Formula	Functional	Remark	Longitudinal speed of sound [km/s]	Transverse speed of sound [km/s]
amorphous B63Si20Ba17 oxide	r2SCAN+rVV10	a learned potential made the glass	4.15	2.21
amorphous AlPSiBOx (Al:P:Si:B = 32:23:23:22)	r2SCAN+rVV10	a learned potential made the glass	5.51	3.22
amorphous SiAlGeBOx (Si:Al:Ge:B = 40:25:22:13)	r2SCAN+rVV10	a learned potential made the glass; the cells have voids	5.20	3.01
amorphous Si-Ca-B-Y-O-N (cation ratio Si:Ca:B:Y = 50:27:14:9, N/(N+O) = 0.39)	r2SCAN+rVV10	a learned potential made the glass	6.51	3.55